Simulation summary

| Formula | Symmetry | System | Method | Remark | Defect formation energy [eV] |
|---|---|---|---|---|---|
| TaNbCu2Al2 | Amm2 | neutral Nb vacancy, 36-atom cell, from the pure elements | MACE-MPA-0 (machine-learned potential) | - | 2.86 |
| MgZrCu4 | F-43m, cubic | Mg_Zr^{0} center, 24-site supercell, all Δμ = 0 relative to the elemental phases | PET-OMAD-S (machine-learned potential) | - | 0.33 |
| LaZr8 | I4/mmm, tetragonal | V_Zr^{0} center (next to 1 La and 11 Zr), 27-site supercell, μ_Zr at the Zr-rich limit | PET-MAD-S 1.6 (machine-learned potential) | - | 1.33 |
| GaAlSSe2 | Cc, monoclinic | V_Se^{0} center (next to 2 Al and 1 Ga), 30-site supercell, all Δμ = 0 relative to the elemental phases | r²SCAN+D3(BJ) | doubtful: it includes the strain energy of another functional's geometry | 3.63 |
| ordered Ga1.5Al0.5NAs | Cm, monoclinic | Al_i^{0} center, 32-site supercell, all Δμ = 0 relative to the elemental phases | LDA | doubtful: it includes the strain energy of another functional's geometry | 0.17 |
| ordered WSe0.5Te1.5 | P-6m2, hexagonal | Se_W^{0} center (site 3 of 3), 48-site supercell, all Δμ = 0 relative to the elemental phases | rev-vdW-DF2 | doubtful: it includes the strain energy of another functional's geometry | 1.83 |
| Hf4Zr3N8 | C2/m, monoclinic | B_i^{0} center, 30-site supercell, all Δμ = 0 relative to the elemental phases | GAM | doubtful: it includes the strain energy of another functional's geometry | 2.20 |
| Mg5Zn | P4/mmm | neutral H interstitial, 54-atom cell, Zn-rich | r²SCAN | - | 0.07 |
| HfTiNbSi6 | Cm | neutral Si vacancy (next to 4 Hf, 4 Si and 1 Ti), 36-atom cell, from the pure elements | SevenNet-0 (machine-learned potential) | - | 1.15 |
| MgZn3SeTe3 | Cm | neutral Mg-on-Zn antisite (next to 1 Se and 3 Te), 32-atom cell, from the pure elements | LDA | doubtful: it includes the strain energy of another functional's geometry | -0.89 |
| ordered Ba0.5Ca0.5TaO3 | P4/mmm, tetragonal | V_Ca^{0} center, 40-site supercell, all Δμ = 0 relative to the elemental phases | GAM | doubtful: it includes the strain energy of another functional's geometry | -0.65 |
| WMoCu2Al8 | P312 | neutral Cu vacancy (next to 9 Al and 3 Mo), 36-atom cell, from the pure elements | HSE | doubtful: it includes the strain energy of another functional's geometry | 1.28 |